- the reaction HCOOH* → CHOH* + O* on Mo(110) precovered with 8.9 Cl per nm², 1.12 nm² cell: RPBE//rev-vdW-DF2 (remark: the layer rearranges into a higher form than its reference, and a lower one may exist) forward barrier Ea,fwd, referenced to the adsorbed reactant 1.61 eV, reverse activation barrier from the separately adsorbed products 0.79 eV
- the reaction C2H6* → 2 CH3* on Ru(10-15): r2SCAN+rVV10//rev-vdW-DF2 (remark: the same calculation in rev-vdW-DF2 missed its lab check) forward barrier Ea,fwd, referenced to the adsorbed reactant 1.55 eV, energy of the activated complex relative to the reactant in the gas phase 0.90 eV